Simulation summary

At the WC level, Ca2ZrTiO6 [Amm2] (on the lattice of Sr2ZrTiO6) shows a computed energy gap of 2.32 eV.